First-principles data

BeF$_4$Sr (P2$_1$/c), temperature: 300 by Boltzmann equation in r2SCAN → mean phonon thermal conductivity at room temperature calculated with the r2SCAN functional 1.25 W m⁻¹ K⁻¹, r2SCAN BTE phonon thermal conductivity κ$_{ph}$ in the direction of poorest heat conduction at room temperature 1.21 W m⁻¹ K⁻¹, κ$_L$,max/κ$_L$,min at room temperature (r2SCAN, BTE) 1.08, mean relative spectral width of the phonon modes at room temperature from Boltzmann transport theory at the r²SCAN level 5.8 %, fractional contribution of intermode tunnelling to κ$_{ph}$ at room temperature from the phonon Boltzmann equation in r2SCAN 38 %
ZnB2Se4 (I-4) by evGW0 → calculated energy gap 3.60 eV
Mg$_2$Pd$_2$Sr (I4/mmm) by phonons alone in PBEsol, at 300 K → electron MFP at room temperature 24.7 nm
Lu3YOs2 (P4/mmm) by r²SCAN → calculated density 12.06 g/cm^3, energy relative to the most stable decomposition products 114 meV/atom, cohesive energy (E$_{coh}$) 5.77 eV/atom, DOS at the Fermi level 0.61 per eV per atom
BBrSe (Cc) by HSE06 → calculated energy gap 2.84 eV
HgTh$_2$ (I4/mcm) by r²SCAN → intrinsic resistivity at 300 K 43.9 μΩ·cm
Br$_2$Y (I4/mmm) by r2SCAN+rVV10 → photon-energy span of the optically clear window above the lowest-lying plasmon mode 0.00 eV, width of the hyperbolic energy window 0.71 eV, C* 43, L* 59, a* value 9, color coordinate b* 42
Sc2BiSb (P4/mmm) by r2SCAN+rVV10 → calculated density 6.73 g/cm^3, energy relative to the most stable decomposition products 12 meV/atom, cohesive energy (E$_{coh}$) 4.43 eV/atom, DOS at the Fermi level 0.16 per eV per atom
YBr4O(ClO2) (P-1) by r2SCAN, of the electrons alone → refractive index anisotropy (Δn) 0.673, refraction index 2.010
Cs$_2$F$_5$Lu (Imm2) by r²SCAN → energy relative to the most stable decomposition products 50 meV/atom
IPbSr (P4/nmm) by r2SCAN+rVV10 → minimum plasma energy over polarizations 0.33 eV, flat-surface solar absorptance 41 %, plasmonic quality factor −ε$_1$/ε$_2$ at 633 nm 0.79, optical reflectivity at a wavelength of 633 nm 67 %
V2O3(SO4)2 (P21/c) by r2SCAN, of the electrons alone, at long wavelengths → refraction index 1.831, refractive index anisotropy (Δn) 0.092